| Crystal | Space group | Functional | Result |
|---|---|---|---|
| cubic Cd$_3$ZnSe$_4$ | P$\bar{4}$3m | r2SCAN+rVV10 | mean atomic volume 26.8 A^3/atom |
| orthorhombic NiPdTe | Pnma | r2SCAN meta-GGA | formation enthalpy -0.24 eV atom⁻¹ |